| Crystal | Theory | Remark | Result |
|---|---|---|---|
| Y(0001) on ScPO4(100) (zircon structure) | r²SCAN+rVV10 | - | interfacial spacing d 1.67 Å |
| cadmium tin phosphide (100)/cadmium tin arsenide (100) junction, fit 2 | r²SCAN+rVV10 with dielectric-dependent hybrid r²SCAN band edges | not checked against measurements | valence band lineup (film measured from the substrate) -0.41 eV; conduction band lineup (film measured from the substrate) 0.69 eV |